SCAN gives tetragonal YbBi₂O₄I (P4/mmm) a mean density of states in a window of roughly ±0.2 eV centred on E_F of 0.472 states/eV per atom.

GAM predicts that ThSi2-type YSi₂ (I4₁/amd) has a mean density of states in a window of roughly ±0.2 eV centred on E_F of 0.415 states/eV per atom.

GGA-PBEsol gives orthorhombic ScZr₂In₃ (Cmmm) (-2.4% biaxial strain in the (010) plane) a mean density of states in a window of roughly ±0.2 eV centred on E_F of 0.779 states/eV per atom, an E_strained − E_unstrained of 12.58 meV/atom and an average in-plane stress (tensile positive) of -4.033 GPa.

WC predicts that tetragonal Zr₂NbSi₂ (P4/mbm) has a mean density of states in a window of roughly ±0.2 eV centred on E_F of 0.421 states/eV per atom.

r2SCAN meta-GGA gives tetragonal ZrTiPt₂Pd₄ (P4/mmm) a mean density of states in a window of roughly ±0.2 eV centred on E_F of 0.319 states/eV per atom.

DFT-LDA predicts that tetragonal ScRhAuSn (I-4m2) has a mean density of states in a window of roughly ±0.2 eV centred on E_F of 0.620 states/eV per atom and a ⟨v_F⟩ of 3.595 10⁵ m/s.

GGA-PBEsol predicts that cubic UNi₄Zn (F-43m) (+2.4% biaxial strain in the (001) plane, other dimensions held) has a mean density of states in a window of roughly ±0.2 eV centred on E_F of 1.079 states/eV per atom, an E_strained − E_unstrained of 17.73 meV/atom and an average in-plane stress (tensile positive) of 8.923 GPa.

r2SCAN+rVV10 predicts that Si2C3 (R3m) has a mean density of states in a window of roughly ±0.2 eV centred on E_F of 0.121 states/eV per atom.

DFT-LDA gives cubic V₇Co (Im-3m) a mean density of states in a window of roughly ±0.2 eV centred on E_F of 1.301 states/eV per atom.

GGA-PBEsol predicts that NbVRu3Pb2 (R3m) (on the lattice of NbVRu3Ge2) has a mean density of states in a window of roughly ±0.2 eV centred on E_F of 0.130 states/eV per atom.

GGA-PBEsol gives tetragonal CrNi₅ (P4/mmm) a mean density of states in a window of roughly ±0.2 eV centred on E_F of 1.555 states/eV per atom, a spin polarization near the Fermi level of -47.38 % and a largest atomic spin magnetic moment of 0.599 Bohr magnetons.

DFT-LDA predicts that cubic TiV₄Mo (F-43m) (remark: doubtful: the average over energy may be far from the value at the Fermi level itself, and can even change the other way) has a mean density of states in a window of roughly ±0.2 eV centred on E_F of 1.632 states/eV per atom.

HSE06 hybrid DFT gives Nb6WSi (Pm-3) a mean density of states in a window of roughly ±0.2 eV centred on E_F of 0.472 states/eV per atom, a G_VRH of 83.65 GPa, a Young's modulus (Voigt–Reuss–Hill average) of 220.4 GPa, a C11 of 340.8 GPa, a C12 of 131.6 GPa and a C44 of 72.00 GPa.

GGA-PBEsol predicts that monoclinic MgCd₂Hg₂Se₅ (C2/m) has a mean density of states in a window of roughly ±0.2 eV centred on E_F of 0.348 states/eV per atom.

GGA-PBEsol gives hexagonal La₂PtAs₂ (P6₃/mmc) (+3% biaxial strain in the (0001) plane, other dimensions held) a mean density of states in a window of roughly ±0.2 eV centred on E_F of 0.116 states/eV per atom, an E_strained − E_unstrained of 31.59 meV/atom and an average in-plane stress (tensile positive) of 6.475 GPa.

HSE06 hybrid DFT gives rhombohedral Sc₄Ag₂CuAl (R-3m) a mean density of states in a window of roughly ±0.2 eV centred on E_F of 0.596 states/eV per atom, a Poisson's ratio (Voigt–Reuss–Hill average) of 0.290, a polycrystalline longitudinal sound velocity of 5.192 km/s, a transverse acoustic velocity v_T in polycrystalline form of 2.825 km/s and an elastic-constant Debye temperature T_D of 348.9 K.